clean Mo(110), C atom (in C4H4S; bonded to H, C and S, and to Mo of the surface) of reacted thiophene (rearranged), coverage 0.89 per nm² | r2SCAN on r2SCAN+rVV10 geometries (remark: other products may be lower) | Bader charge of C (ground state) -0.34 e | Bader charge of C (with the core hole, counting its charge) -1.25 e | adsorbate's gain of Bader electrons with the core hole (which overstates the charge transfer) 0.88
amorphous SiO2 with a surface OH density of 4.1 nm⁻², C atom (in C4H12N2Sn; bonded to 3 H and N; one of 4 alike) of the adsorbed product of the step O-H* + O-Sn(NMe2)3* → (O)2Sn(NMe2)2* + HNMe2 (earlier: Sn(NMe2)4 binds at O-H and loses NMe2 as HNMe2), coverage 0.69 per nm² | r2SCAN on r2SCAN+rVV10 geometries (remark: one small patch, and a learned potential made the glass; the surface is metastable, as it has a lower form; the product may have lower forms) | Bader charge of C (ground state) 0.38 e | Bader charge of C (with the core hole, counting its charge) -0.77 e | adsorbate's gain of Bader electrons with the core hole (which overstates the charge transfer) 0.12 | range of the initial-state C 1s shifts over the like atoms (highest less lowest) 0.30 eV
bare Ru(0001), C atom (bonded to 3 H and C) of intact adsorbed acetic acid, coverage 0.99 per nm² | r2SCAN on r2SCAN+rVV10 geometries (remark: the hole is probably overscreened in this small cell; a charge-transfer final state, so the main line may lie higher) | Bader charge of C (with the core hole, counting its charge) -1.11 e | adsorbate's gain of Bader electrons with the core hole (which overstates the charge transfer) 0.51
chlorine-passivated Si(111) surface with one Cl per outermost Si atom, C atom (in C2H6In; bonded to 3 H and In; one of 2 alike) of reacted InMe3 (split into C2H6ClIn (with Cl from the slab, with no bond to the surface) and CH3 (on Si)), coverage 0.87 per nm² | r2SCAN on r2SCAN+rVV10 geometries (remark: other products may be lower) | Bader charge of C (ground state) -0.41 e | Bader charge of C (with the core hole, counting its charge) -1.20 e | adsorbate's gain of Bader electrons with the core hole (which overstates the charge transfer) 0.16
hydroxylated (-111) surface of monoclinic HfO2 with 2.3 terminal and 2.3 bridging OH groups per nm², C atom (in C5H5Hf; bonded to H, 2 C and Hf; one of 5 alike) of the adsorbed product of the step O-H* + (O)2Hf(C5H5)(NMe2)* → (O)3Hf(C5H5)* + HNMe2 (earlier: HfCp(NMe2)3 binds at O-H and loses NMe2 as HNMe2, then the grafted group loses NMe2 as HNMe2 to another O-H), coverage 0.76 per nm² | r2SCAN on r2SCAN+rVV10 geometries (remark: the product may have lower forms) | Bader charge of C (ground state) -0.14 e | Bader charge of C (with the core hole, counting its charge) -1.26 e | adsorbate's gain of Bader electrons with the core hole (which overstates the charge transfer) 0.21 | range of the initial-state C 1s shifts over the like atoms (highest less lowest) 0.06 eV
4H-SiC, F replacing C, 4H polytype, charge +1, on the C site with 4 Si at 1.89 Å, atom: C with 4 Si at 1.86 to 1.91 Å, 3.2 Å from the defect | r²SCAN | Bader charge of C (ground state) -2.71 e | change in the Bader charge of C (from the perfect crystal) 0.02 e